Calculated properties

At the r2SCAN meta-GGA level, DyCr6Ge6 (space group Amm2) shows an average QTAIM charge of Dy of 1.53 e, an average QTAIM charge of Cr of 0.51 e and an average QTAIM charge of Ge of -0.76 e.

At the r²SCAN+rVV10 level, Cs2 Sc1 Se4 Y1 (space group P3̄m1, trigonal) shows an average QTAIM charge of Cs of 0.76 e, an average QTAIM charge of Y of 1.96 e, an average QTAIM charge of Sc of 1.84 e and an average QTAIM charge of Se of -1.33 e.

According to r2SCAN meta-GGA, Zr3AuS (space group Cmcm) has an average QTAIM charge of Zr of 1.37 e, an average QTAIM charge of Au of -2.21 e and an average QTAIM charge of S of -1.89 e.

According to r2SCAN meta-GGA, Ni2 Si1 Ti1 (space group P6₃/mmc, hexagonal) has an average QTAIM charge of Ni of -0.82 e, an average QTAIM charge of Ti of 1.52 e and an average QTAIM charge of Si of 0.12 e.

At the r²SCAN+U+rVV10 level, KTl2MnCl6 (space group P-1) shows an average QTAIM charge of K of 0.86 e, an average QTAIM charge of Tl of 0.77 e, an average QTAIM charge of Mn of 1.62 e and an average QTAIM charge of Cl of -0.67 e.

At the r2SCAN meta-GGA level, K3CuSn4 (space group Pmmn) shows an average QTAIM charge of K of 0.77 e, an average QTAIM charge of Cu of -0.34 e and an average QTAIM charge of Sn of -0.50 e.

At the r²SCAN+rVV10 level, Pa1 Sc1 Se4 (space group C2/m, monoclinic) shows an average QTAIM charge of Sc of 1.80 e, an average QTAIM charge of Pa of 2.16 e and an average QTAIM charge of Se of -0.99 e.

According to r2SCAN meta-GGA, As1 Hf4 Ir1 (space group P4/mcc, tetragonal) has an average QTAIM charge of Hf of 0.98 e, an average QTAIM charge of Ir of -2.33 e and an average QTAIM charge of As of -1.58 e.

At the r2SCAN meta-GGA level, Ba1 Ga2 In1 Sn1 (space group Imm2, orthorhombic) shows an average QTAIM charge of Ba of 1.28 e, an average QTAIM charge of In of -0.10 e, an average QTAIM charge of Ga of -0.30 e and an average QTAIM charge of Sn of -0.59 e.

According to r2SCAN meta-GGA, Y6 Zn23 (space group Fm3̄m, cubic) has an average QTAIM charge of Y of 1.50 e and an average QTAIM charge of Zn of -0.37 e.

At the r²SCAN+U level, Ba2Ni(OH)6 (space group P21/c) shows an average QTAIM charge of Ba of 1.63 e, an average QTAIM charge of Ni of 1.34 e, an average QTAIM charge of O of -1.30 e and an average QTAIM charge of H of 0.53 e.

At the r2SCAN meta-GGA level, Y3Mg3Rh2Ir (space group P-62m) shows an average QTAIM charge of Y of 1.59 e, an average QTAIM charge of Mg of 1.43 e, an average QTAIM charge of Rh of -2.70 e and an average QTAIM charge of Ir of -3.66 e.

According to r2SCAN meta-GGA, Au4 Tm1 (space group I4/m, tetragonal) has an average QTAIM charge of Tm of 1.78 e and an average QTAIM charge of Au of -0.45 e.

At the r²SCAN+U level, C1 Co1 Na1 O7 S1 (space group P1, triclinic) shows an average QTAIM charge of Na of 0.91 e, an average QTAIM charge of Co of 1.68 e, an average QTAIM charge of C of 2.38 e, an average QTAIM charge of S of 4.10 e and an average QTAIM charge of O of -1.30 e.

At the r²SCAN+rVV10 level, O5 Se1 U1 (space group P2₁/m, monoclinic) shows an average QTAIM charge of U of 3.09 e, an average QTAIM charge of Se of 2.16 e and an average QTAIM charge of O of -1.05 e.

At the r²SCAN+rVV10 level, CaSn2N2 (space group R-3m) shows an average QTAIM charge of Ca of 1.45 e, an average QTAIM charge of Sn of 0.99 e and an average QTAIM charge of N of -1.71 e.

At the r2SCAN meta-GGA level, Cu2 Fe2 O5 S2 Sr3 (space group I4/mmm, tetragonal) shows an average QTAIM charge of Sr of 1.58 e, an average QTAIM charge of Cu of 0.43 e, an average QTAIM charge of Fe of 1.73 e, an average QTAIM charge of O of -1.34 e and an average QTAIM charge of S of -1.18 e.

According to r²SCAN+U, Co1 Cu1 Ga1 O4 (space group Imma, orthorhombic) has an average QTAIM charge of Cu of 1.40 e, an average QTAIM charge of Co of 1.41 e, an average QTAIM charge of Ga of 2.00 e and an average QTAIM charge of O of -1.20 e.

According to r2SCAN meta-GGA, Si3 V12 W1 (space group Pmmm, orthorhombic) has an average QTAIM charge of V of 0.50 e, an average QTAIM charge of W of -1.67 e and an average QTAIM charge of Si of -1.46 e.

According to r2SCAN meta-GGA, Na4Ce3MnS8 (space group R-3m) has an average QTAIM charge of Na of 0.87 e, an average QTAIM charge of Ce of 1.93 e, an average QTAIM charge of Mn of 1.30 e and an average QTAIM charge of S of -1.32 e.

At the r²SCAN+U level, Co1 Ge1 O4 Zn1 (space group P4₁22, tetragonal) shows an average QTAIM charge of Zn of 1.35 e, an average QTAIM charge of Co of 1.38 e, an average QTAIM charge of Ge of 2.51 e and an average QTAIM charge of O of -1.31 e.

At the r2SCAN meta-GGA level, Sr6RhGa (space group Amm2) shows an average QTAIM charge of Sr of 0.50 e, an average QTAIM charge of Rh of -1.92 e and an average QTAIM charge of Ga of -1.07 e.

According to r2SCAN meta-GGA, Y2MgIr4Ge3 (space group P-4m2) has an average QTAIM charge of Y of 1.84 e, an average QTAIM charge of Mg of 1.58 e, an average QTAIM charge of Ir of -1.42 e and an average QTAIM charge of Ge of 0.14 e.

At the r2SCAN meta-GGA level, Al7 O16 Sr6 (space group I4̄3d, cubic) shows an average QTAIM charge of Sr of 1.58 e, an average QTAIM charge of Al of 2.56 e and an average QTAIM charge of O of -1.71 e.